| compound | functional | interfacial energy per unit area (γ$_{int}$) [J/m^2] |
|---|---|---|
| film of Pb on BAs(001) | DFT (r2SCAN) | 0.55 |
| film of YPt$_3$ on GaAs(110) | DFT (r2SCAN) | 0.28 |